When Mg on Al's site in alpha-Al2O3 (R-3c) is calculated with DD-RSH-CAM (remark: a lower state may be missing; this method missed its lab check on levels), the zero-phonon transition energy for electron capture by the q = 0 defect is 7.86 eV, the relaxation energy for electron capture in charge state 0 is 1.74 eV, the mean phonon energy ħω for electron capture at q = 0 is 75 meV, the Huang–Rhys factor S (lower bound, electron capture, q = 0) is 23.4, the classical CC-diagram barrier to nonradiative electron trapping by a defect of charge 0 is 5.38 eV and the photoluminescence peak energy for radiative recombination of a conduction-band electron with the defect in charge state 0 is 6.12 eV.
We ran r2SCAN with semicore states on a Ga atom (bonded to 4 O at 1.78 to 1.93 Å) in amorphous In-Ga mixed oxide with a molar In-to-Ga ratio of 1:1 (quenched, defect-free, sample ID 3) (remark: such values missed their lab check; a learned potential made the glass; the sign means little, as η is near 1) and found that its ⁷¹Ga quadrupole coupling C_Q (eQV_zz/h) is -23.0 MHz.
When gaseous GaF3(py) (name: trifluoro(pyridine)gallium) is calculated with ωB97M-V//ωB97X-D3(BJ), the proportion of C 2p character in the extra electron's orbital in the optimised anion structure is 74 %, the proportion of N 2p character in the extra electron's orbital in the optimised anion structure is 23 % and the √⟨r²⟩ of the excess-electron orbital at the anion's equilibrium structure is 2.0 Å.
We ran r²SCAN on HfO2 in the tetragonal P42/nmc phase with 9.38% cerium substitution on the cation sublattice (stress-free, Hf29Ce3O64 SQS supercell, one configuration) (remark: not checked against measurements) and found that its mean electronic dielectric constant is 4.97.
We ran HSE06 on r2SCAN geometries on a Ga atom (bonded to 4 O; to 5 O without the defect; 2.40 Å from the defect) at an O vacancy (charge +2; the missing O was bonded to 2 In, 1 Ga and 1 Zn; nearest metals In at 2.1 Å, In at 2.3 Å, Ga at 2.4 Å, Zn at 2.9 Å and Ga at 3.3 Å) in amorphous indium gallium zinc oxide with an atomic ratio of In:Ga:Zn = 3:1:2 (remark: such values missed their lab check; a learned potential made the glass; includes a lasting rearrangement of the glass) and found that its ⁷¹Ga quadrupole coupling C_Q (eQV_zz/h) is 12.8 MHz.
We ran r²SCAN on C trapped at a vacancy in Pt (Fm-3m, no. 225) (C at a site neighboring 5 Pt) (remark: run without spin, though r2SCAN would give the crystal moments) and found that its Bader charge on C is -0.28 e and its volume of the C atom's Bader basin is 7.2 Å3.
When gaseous InMe3(NMe3) (name: trimethyl(trimethylamine)indium) is calculated with ωB97X-D3(BJ), the central atom–ligand distance d(In–C) is 2.170 Å, the interatomic distance d(In-N) is 2.386 Å, the C–In–C valence angle is 118 ° and the carbon–indium–nitrogen angle is 98 °.
We ran ωB97X-D3(BJ) on gaseous RhF(OH)⁻ (triplet, anion of: fluoro(hydroxo)rhodium) and found that its zero-point vibrational energy (ZPVE) is 0.353 eV.
When Na3B20 (Cmmm, no. 65) (after r2SCAN structural relaxation, unit cell with c < a < b) is calculated with HSE06 + Boltzmann transport with a constant mean free path (remark: not checked against measurements), the Δρ_⊥/ρ_0 (orbital, averaged over three axes, Bλ = 100 T·nm) is 1.8 %, the Δρ_⊥/ρ_0 (orbital, averaged over three axes, Bλ = 1000 T·nm) is 47 %, the orbital magnetoresistance with field parallel to current (average of three axes, B times mean free path = 100 T nm) is 0.49 % and the orbital magnetoresistance with field parallel to current (average of three axes, B times mean free path = 1000 T nm) is 9.6 %.
We ran r2SCAN on r2SCAN+rVV10 geometries on a surface O atom (bonded to Ir, and to C of the adsorbate; 0.8 Å above the adsorbate-free surface's top heavy atom) beside reacted EtCOOH (split into C3H5O (on Ir and O) and OH (on Ir)) on 0.25 ML O(fcc)/Ir(111)-(2×2) (θ = 0.98 nm⁻²) (remark: other products may be lower) and found that its Bader effective charge of oxygen in the ground state is -1.12 e and its Bader charge of O with the core hole (hole charge included) is -0.71 e.
When an O atom (bonded to 1 In, 1 Ga and 1 Zn; 2.96 Å from the defect) at an O vacancy holding one H (charge -1; as H on metal; the missing O was bonded to 1 In, 1 Ga and 1 Zn; nearest metals Zn at 2.0 Å, In at 2.1 Å, Ga at 2.2 Å, Ga at 2.6 Å and Ga at 2.9 Å) in a-InGaZnO4 is calculated with HSE06 on r2SCAN geometries (remark: such values missed their lab check; a learned potential made the glass; it may ionize in a larger cell; metals trap two of the electrons, and in HSE06 such forms are almost never as stable as charge +1), the ¹⁷O C_Q is 5.69 MHz.
We ran r²SCAN on rock salt AlN with Dy on 33.3% of the cation sites (stress-free, one quasi-random Al32Dy16N48 cell) (remark: not checked against measurements) and found that its lattice parameter a is 4.467 Å.
When gas-phase (SiCl3)2O fragmenting into SiCl3OSiCl2 and atomic chlorine (parent molecule: hexachlorodisiloxane) is calculated with B2GP-PLYP-D3(BJ)//ωB97X-D3(BJ) (remark: not checked against measurements), the dissociation energy at 0 K is 4.73 eV.
When the dissociation of adsorbed N(CH3)2 into adsorbed CH3NCH2 and H on the Al/Co-terminated CoAl(110) surface is calculated with harmonic transition-state theory on optB88-vdW//rev-vdW-DF2 (remark: the same calculation in rev-vdW-DF2 missed its lab check on barriers), the 200 °C forward rate constant, log10(k/s⁻¹) is 10.1, the 300 °C forward rate constant, log10(k/s⁻¹) is 10.7, the 400 °C forward rate constant, log10(k/s⁻¹) is 11.1 and the log10 of the site-normalized backward rate constant in s⁻¹ at unit coverages, 300 °C is 3.5.
When wurtzite AlN with Fe on 16.7% of the cation sites (stress-free, one quasi-random Al40Fe8N48 cell) is calculated with HSE06 (remark: an electronic state is unsure), the ε_11^S (static, ⊥ c) is 8.56 and the clamped static relative permittivity along the c axis is 10.16.
When N_i in m-HfO2 (charge +2, spin 1/2, about C1 symmetry, nucleus: N with 2 O at 1.35 to 1.36 Å and 4 Hf at 2.40 to 2.93 Å, part of the defect and with the most spin) is calculated with HSE06, the p contribution to the site's PAW-sphere spin magnetisation is 0.504 electrons.
We ran HSE06 on r2SCAN geometries on a Ga atom (bonded to 4 O; 3.03 Å from the defect) at an O vacancy (charge +2; the missing O was bonded to 4 Zn; nearest metals Zn at 2.1 Å, Zn at 2.4 Å, Zn at 2.5 Å, Zn at 2.9 Å and Ga at 3.0 Å) in amorphous Ga-Zn mixed oxide with a molar Ga-to-Zn ratio of 1:2 (remark: such values missed their lab check; a learned potential made the glass; includes a lasting rearrangement of the glass) and found that its ⁷¹Ga quadrupole coupling C_Q (eQV_zz/h) is 8.1 MHz.
When the gas-phase silylation NbF5 + Si2H6 → Nb(SiH3)F4 + SiH3F is calculated with ωB97M-V//ωB97X-D3(BJ), the κ_Eckart (highest TS, 100 °C) is 1, the κ_Eckart (highest TS, 200 °C) is 1, the κ_Eckart (highest TS, 300 °C) is 1 and the κ_Eckart (highest TS, 400 °C) is 1.
When the reaction SiF3CH3* → SiF2CH3* + F* on Si-terminated Mo3Si(110) is calculated with rev-vdW-DF2 (remark: not checked against measurements), the reaction energy for separately adsorbed reactants and products is -0.05 eV.
We ran HSE06 ΔSCF on r2SCAN geometries on an O atom (neighbours Zn at 1.92 Å (which has 4 O), In at 2.15 Å (5 O), In at 2.25 Å (6 O), In at 2.33 Å (6 O)) in amorphous In-Ga-Zn oxide (In:Ga:Zn = 5:1:6) (defect-free, quenched sample 4) (remark: not checked against measurements; a learned potential made the glass) and found that its O 1s core-level binding energy shift relative to the O average in the defect-free film is 0.11 eV.
When the reaction [C4H9O3P]H* + HfCp(NMe2)3 → [C4H9O3P]Hf(C5H5)(NMe2)2* + HNMe2 (HfCp(NMe2)3 = (cyclopentadienyl)tris(dimethylamido)hafnium) at a full inhibitor layer of butylphosphonic acid (bound by BuPO3H2 + OH* → PC4H10O3* + H2O; 3.4 per nm²) on OH-terminated amorphous SiO2 (4.1 OH nm⁻²) (1.45 nm² supercell, gas pressure 10 Pa) is calculated with transition-state theory on optB88-vdW//r2SCAN+rVV10 (remark: not checked against measurements; from a constrained structure, not a true saddle; one patch of a glass that a learned potential made; the slab has a lower form; the top may be a constrained point on the way into the layer; with estimated vibrations), the Arrhenius activation energy of the surface reaction starting from the adsorbed state at 250 °C is 0.44 eV, the log10 of the surface reaction rate constant relative to the adsorbed state, k in s⁻¹, T = 250 °C is 6.0, the decadic logarithm of the reverse reaction rate constant, k in s⁻¹, at 250 °C is -1.9 and the decadic logarithm of the reaction probability per incident molecule at 250 °C is -4.3.
When the V_Si-V_C complex in 4H-SiC (4H polytype, charge 0, spin 1, on the hexagonal site of Si and the quasi-cubic site of C, about Cs symmetry, nucleus: Si with 4 C at 1.83 to 1.91 Å, 1.83 Å from the atom with the most spin, mean of 2 alike, the highest in isotropic coupling's size of 3 such) is calculated with PBEsol on HSE06 geometries (remark: the ground state is unsure), the site spin magnetisation (Voronoi-cell integration) is 0.011 electrons.
When an adlayer of tmm on Al/Ru-terminated RuAl(110) (1.01 nm² cell, tmm: trimethylenemethane) is calculated with RPBE//rev-vdW-DF2 (remark: not checked against measurements; a forced packing, past saturation), the adsorbate formation energy averaged over the layer, 4.9 nm⁻², with chemical potentials set by CH4(g) and H2(g) is 5.89 eV and the adsorbate formation energy averaged over the layer, 5.9 nm⁻², with chemical potentials set by CH4(g) and H2(g) is 6.48 eV.
When gaseous Mo(MeCp)(NO) (name: (methylcyclopentadienyl)(nitrosyl)molybdenum) is calculated with ωB97X-D3(BJ) (remark: a ground state's spin is unsure), the stockholder (Hirshfeld) charge on Mo is 0.45 e, the q_Hirshfeld(MeCp) is -0.07 e, the Hirshfeld charge on the nitrosyl ligand is -0.38 e, the spin population (Hirshfeld) of the molybdenum atom is 2.08, the MeCp spin population (Hirshfeld) is 0.23 and the Hirshfeld spin population on the nitrosyl ligand is -0.32.
When the C_O-Al_Hf complex in ordered Hf0.5Zr0.5O2 (Pc, no. 7) (ordered phase of the alloy, minimum-energy defect configuration at each q) is calculated with HSE06 (remark: the supercell may bias an open shell's anisotropy; not checked against measurements), the (+3/0) charge transition level above the VBM at -1.5% hydrostatic volume change is 3.452 eV, the (+3/0) charge transition level above the VBM at +1.5% hydrostatic volume change is 3.457 eV, the thermodynamic transition level ε(+3/0) relative to the valence band maximum under -2% biaxial strain in the (001) plane is 3.377 eV, the defect level E(+3/0) − E_v, uniaxially stressed along [100] to -1% strain is 3.414 eV and the defect level E(+3/0) − E_v, uniaxially stressed along [100] to +1% strain is 3.487 eV.
When the reaction Ti(N(CH3)2)Cl* → Ti(N(CH3)2)* + Cl* on Al-terminated γ-TiAl(110) is calculated with harmonic transition-state theory on RPBE//rev-vdW-DF2 (remark: may include the slab's own magnetism), the 200 °C forward rate constant, log10(k/s⁻¹) is 1.8, the 300 °C forward rate constant, log10(k/s⁻¹) is 3.6, the 400 °C forward rate constant, log10(k/s⁻¹) is 4.9 and the log10 of the site-normalized backward rate constant in s⁻¹ at unit coverages, 300 °C is 12.6.
When the reaction MoO2Cl2 → MoO2Cl* + Cl* at a full inhibitor layer of acetylacetone (enol) (bound by Hacac → C5H7O2* + ½ H2; 2.7 per nm²) on clean (110) surface of tungsten (1.48 nm² supercell, gas pressure 10 Pa) is calculated with transition-state theory on r2SCAN+rVV10 (remark: not checked against measurements; from a constrained structure, not a true saddle; the top may be a constrained point on the way into the layer; with estimated vibrations), the log10 of the pre-exponential factor for the reaction from the adsorbed state in s⁻¹ at 400 °C is 12.2 and the log10 of the surface reaction rate constant relative to the adsorbed state, k in s⁻¹, T = 400 °C is 6.8.
We ran r2SCAN-D4//ωB97X-D3(BJ) on the gas-phase dissociative ionization e⁻ + IrCl3(OH) → IrCl2(OH) + Cl⁺ + 2 e⁻ (remark: not checked against measurements; a ground state's spin is unsure) and found that its E_th (thermochemical, 0 K) is 15.89 eV.
We ran rev-vdW-DF2 on one tungsten atom incorporated on the silicon sublattice in the outermost plane of the silicon-terminated (021) face of ZrSi2 (axes c < a < b) (remark: this method missed its lab check on pure metals) and found that its ΔE_sub (W from W(s), Si to Si(s)) is 3.45 eV and its energy of the impurity at this site relative to the same kind of site 5.6 Å deep (negative means more stable here) is 0.90 eV.
We ran optB88-vdW//r2SCAN+rVV10 on the reaction O-H* + Ru(EtCp)2 → O-Ru(EtCp)* + EtCpH (Ru(EtCp)2 = bis(ethylcyclopentadienyl)ruthenium) at a full inhibitor layer of trimethoxy(propyl)silane (bound by Si(nPr)(OMe)3 + H* → SiC5H13O2* + CH4O; 2.0 per nm²) on model native oxide of W: a-WO3, 4.1 OH nm⁻² (surface cell area 1.46 nm²) (remark: not checked against measurements; a surface atom is drawn up, over an unknown barrier; one patch of a glass that a learned potential made) and found that its reaction energy before product desorption, relative to the separated reactants is 1.84 eV and its reaction energy from the separated reactants to the separated products is 2.00 eV.
When the gas-phase dissociative electron attachment e⁻ + InMe2(NHtBu) → InMe2 + NHtBu⁻ is calculated with r2SCAN-D4//ωB97X-D3(BJ) (remark: not checked against measurements), the E_th (thermochemical, 0 K) is 2.13 eV.
We ran HSE06 ΔSCF on r2SCAN+rVV10 geometries on a C atom (in C6MoO6; bonded to O and Mo, and to N of the surface) of reacted Mo(CO)6 (turned into C6H2MoNO6 (with NH2 from the slab, on Si)) on amorphous Si3N4 with 4.3 NH2 and 4.3 NH per nm² (coverage 0.86 per nm²) (remark: not checked against measurements; one small patch, and a learned potential made the glass; the surface is metastable, as it has a lower form; other products may be lower; less sure, as electrons probably drifted into a level that the hole pulls down) and found that its core-level C 1s binding-energy shift (relative to C bonded to O and Mo in gaseous hexacarbonylmolybdenum) is -2.47 eV.